Calculated properties

r2SCAN+U gives Ba3CoO4 (C2/c) an average spin moment per Co atom including induced moments of 3 Bohr magnetons.
r2SCAN gives the 189Os nuclear gamma resonance (NGR) spectrum of LiY$_2$OsO$_6$ (P2$_1$/c, #14) an Os isomer shift relative to a ¹⁸⁹Ir source of -0.22 mm/s.
r2SCAN+rVV10 predicts that C$_8$H$_{24}$MnN$_2$Se$_{10}$Sn$_4$ (I$\bar{4}$, #82) has a maximum spin moment within an atomic sphere of 4.27 Bohr magnetons.
r2SCAN gives Y$_2$MnIr$_3$ (R$\bar{3}$m, #166) an interband imaginary permittivity ε″ at 0.5 eV of 71, an interband imaginary permittivity ε″ at 0.75 eV of 57, an interband imaginary permittivity ε″ at 1 eV of 48, an interband imaginary permittivity ε″ at 1.25 eV of 35, an interband imaginary permittivity ε″ at 1.5 eV of 31 and an interband imaginary permittivity ε″ at 2 eV of 21.
r2SCAN predicts that Sm$_2$CoGe$_2$ (C2/m, #12) has a PDOS(E$_F$) of samarium 5d orbitals per eV per atom of Sm of 0.61, a PDOS(E$_F$) of cobalt 3d orbitals per eV per atom of Co of 0.87, a PDOS(E$_F$) of germanium 4s orbitals per eV per atom of Ge of 0.016 and a PDOS(E$_F$) of germanium 4p orbitals per eV per atom of Ge of 0.21.
r2SCAN gives La$_2$NiPdAs$_2$ (P$\bar{6}$m2, #187) a shear modulus μ of 41.2 GPa, a modulus of elasticity of 109 GPa, a Poisson ratio of 0.32, a crystallographic density D$_x$ of 7.60 g/cm^3, a bulk modulus of 98.0 GPa and a Ranganathan–Ostoja-Starzewski anisotropy index of 0.10.
r2SCAN predicts that FrIrTeO6 (Imma) has a Bader partial charge averaged over Fr sites of 0.93 e, a Bader partial charge averaged over Ir sites of 2.16 e, a Bader partial charge averaged over Te sites of 3.42 e and a Bader partial charge averaged over O sites of -1.08 e.
r2SCAN predicts that YRhPdAu (Pmmm) has a Bader partial charge averaged over Y sites of 1.73 e, a Bader partial charge averaged over Rh sites of -0.56 e, a Bader partial charge averaged over Pd sites of -0.48 e and a Bader partial charge averaged over Au sites of -0.69 e.
r2SCAN predicts that MgTi$_3$N (Cmcm, #63) has a Bader partial charge averaged over Mg sites of 1.28 e, a Bader partial charge averaged over Ti sites of 0.34 e and a Bader partial charge averaged over N sites of -2.30 e.
r2SCAN+rVV10 shifted to the HSE06 gap predicts that Rb$_2$La$_2$CeS$_6$ (C2/m, #12) has an index of refraction at 589 nm for light polarized perpendicular to the ab-plane of 2.09, a n$_a$(589 nm) of 2.36 and a b-axis refractive index at 589 nm of 2.37.
HSE06 gives Cu$_2$AuGaS$_4$ (I$\bar{4}$2m, #121) a calculated band gap of 0.0 eV.
r2SCAN gives Gd$_3$Al$_4$AmO$_{12}$ (Pm, #6) a calculated band gap of 0.6 eV.
r2SCAN gives CaAu$_2$Al (Pnma, #62) an Au 5d orbital occupancy per atom of 9.7, a normalized first moment of the occupied Au 5d projected density of states about E$_F$ of -5.12 eV, an Al 3p orbital occupancy per atom of 2.8 and a normalized first moment of the occupied Al 3p projected density of states about E$_F$ of -3.22 eV.
r2SCAN+rVV10 gives CaSn$_3$Se$_4$ (Cmmm, #65) a Bader partial charge averaged over Ca sites of 1.48 e, a Bader partial charge averaged over Sn sites of 0.93 e and a Bader partial charge averaged over Se sites of -1.07 e.
r2SCAN gives BaSn$_2$O$_3$ (Pnna, #52) a CBM effective mass of 0.69 m₀.
r2SCAN + SOC predicts that Cs2Rb3TlCl6 (C2/m) has a valence-band spin-splitting energy of 0.00 meV, a valence-band spin-splitting strength α$_v$ of 0.00 eV Å, a conduction-electron spin splitting of 0.00 meV and a k-linear conduction-band spin-splitting coefficient of 0.00 eV Å.
r2SCAN predicts that TlSr2Nb3O10 (P4/mmm) has an energy above hull (E$_{hull}$) of 11 meV/atom, a crystal binding energy relative to isolated atoms of 6.25 eV atom⁻¹, a crystallographic density D$_x$ of 5.80 g/cm^3 and a formation energy with SOC of -2.904 eV atom⁻¹.
r2SCAN predicts that Y$_2$AgS (Cmcm, #63) has a ħω_p of 3.31 eV, a v$_F$,rms of 4.39 ×10⁵ m/s, a ρλ of 21.3 ×10⁻¹⁶ Ω m², a smallest principal plasma frequency of 1.93 eV, a Drude plasma energy (maximum over directions) of 3.85 eV and a ρλ product along the best axis of 15.8 ×10⁻¹⁶ Ω m².
r2SCAN predicts that ScAu$_8$ (I4/mmm, #139) has a volume of 18 A^3/atom.
r2SCAN predicts that Mg$_8$PtZn$_2$ (C2/m, #12) (remark: metallic, and in good metals electrons carry most of the heat) has a ratio of bulk to shear moduli (K/G) of 1.70, a compressional wave velocity of 4.75 km s⁻¹, a transverse sound velocity of 2.73 km s⁻¹, a mean sound speed of 3.03 km s⁻¹, a θ$_{Debye}$ of 336 K and a minimum phonon thermal conductivity of 0.79 W/m·K.
r2SCAN gives NiPtGa$_2$ (C2/m, #12) a ħω_p of 4.90 eV, a v$_F$,rms of 5.78 ×10⁵ m/s, a ρλ of 13.3 ×10⁻¹⁶ Ω m², a smallest principal plasma frequency of 4.58 eV, a Drude plasma energy (maximum over directions) of 5.36 eV and a ρλ product along the best axis of 10.7 ×10⁻¹⁶ Ω m².
r2SCAN gives ZrTi$_2$Ni$_2$Pd$_2$As$_4$ (Pm, #6) an elastic stiffness C46 of 3.2 GPa.
r2SCAN+rVV10 predicts that C$_{10}$H$_{14}$N$_2$O$_4$ (P$\bar{1}$, #2) has an electron effective mass at 6° from the b axis of 0.77 m₀, an electron effective mass at 2° from the normal to the ab plane of 12 m₀ and a m$_e$* at 13° from a of 18 m₀.
r2SCAN predicts that YPd$_2$Si (Pnma, #62) has a PDOS(E$_F$) of yttrium 4d orbitals per eV per atom of Y of 0.49, a PDOS(E$_F$) of palladium 4d orbitals per eV per atom of Pd of 0.16 and a PDOS(E$_F$) of silicon 3p orbitals per eV per atom of Si of 0.35.
r2SCAN predicts that Co5Pt (Cmmm) has a magnetization of 1.64 T and a spin polarization at the Fermi level of -63 %.
r2SCAN+rVV10 predicts that Na2BiInI6 (R3) has a calculated smallest valence-to-conduction band separation at the same k-point of 1.69 eV and a calculated band gap with SOC of 0.75 eV.
r2SCAN+U gives Ca3Ti2Si3O12 (Ia-3d) a size of the Ti NMR quadrupolar coupling C$_Q$ of 44.1 MHz, a highest NQR transition frequency for Ti of 9.45 MHz, an EFG tensor eigenvalue V$_{zz}$ for Si of -1.48 ×10²¹ V/m², an EFG asymmetry parameter η at the Si site of 0.00, an EFG tensor eigenvalue V$_{zz}$ for O of 5.57 ×10²¹ V/m² and an EFG asymmetry parameter η at the O site of 0.32.
r2SCAN+U gives CeCoPa$_2$O$_8$ (P2/m, #10) a magnetization M of 0.0 μ_B/atom.
r2SCAN predicts that La$_3$Sc$_2$Sn$_3$ (P6$_3$/mcm, #193) has a DOS at the Fermi level (SOC included) of 0.58 per eV per atom.
r2SCAN+rVV10 predicts that K2NaHoCl6 (P21/c) (remark: 4f levels left out) has an energy above hull (E$_{hull}$) of 9 meV/atom and a crystallographic density D$_x$ of 2.92 g/cm^3.
r2SCAN predicts that Sc2MnNi9 (P4/mmm) has a bulk modulus of 167 GPa.
r2SCAN predicts that CoPd4Cu (P4/mmm) has a ħω_p of 6.26 eV, a v$_F$,rms of 5.21 ×10⁵ m/s, a ρλ of 7.77 ×10⁻¹⁶ Ω m², a smallest principal plasma frequency of 5.14 eV, a Drude plasma energy (maximum over directions) of 6.74 eV and a ρλ product along the best axis of 6.18 ×10⁻¹⁶ Ω m².